First-principles data

* SnGeSiN4 [Imma], Al(Ge) center, 1 out of 4: PBE energy of substitution -1.3 eV
* LaPd2Al2 [P4/nmm], (100) surface, film thickness 8.8 Å: PBE near-Fermi-level density of states (DOS, window half-width ≈ 0.2 eV) 0.713 states/eV per atom